compound, symmetry, case, theory, remark, E_vac − EF [eV]
YGa₃(111) slab, "Pm3̄m, No. 221", d_slab = 14.6 Å, DFT (r2SCAN), -, 4.0
Ti₄IrCu(110) slab, "P4/mmm, No. 123", d_slab = 8.5 Å, DFT (LDA), -, 3.8
Ti₃Sn₂N₅(100) slab, "C2/m, No. 12", d_slab = 5.0 Å, DFT (LDA), -, 4.2
ScAlGe(100) slab, "P4/nmm, No. 129", d_slab = 11.6 Å, DFT (r2SCAN), -, 3.9
CaFe₂Si₂(101) slab, "I4/mmm, No. 139", d_slab = 3.6 Å, DFT-PBEsol, -, 4.8
SrZrPI(112̄0) slab, "R3m, No. 160", d_slab = 6.0 Å, DFT-PBEsol, -, 2.6
Ba₂Sr₃Pd(100) slab, "Immm, No. 71", d_slab = 4.4 Å, DFT-PBEsol, -, 2.6
SrLa₅Ag₆(010) slab, "Cmmm, No. 65", d_slab = 8.0 Å, WC, -, 2.4
Pt₃Pd₂Cu(101̄0) slab, "P3̄m1, No. 164", d_slab = 9.4 Å, DFT (LDA), -, 5.6
NbMo₆(101̄0) slab, "R3̄, No. 148", d_slab = 10.2 Å, DFT (r2SCAN), -, 4.3
PuIr2Si2, P4/nmm, "(100) surface, 6.1 Å film", DFT (r2SCAN), not the ground state, 4.1
HfZr₂Ru₃(101̄0) slab, "P3̄m1, No. 164", d_slab = 3.9 Å, WC, -, 3.3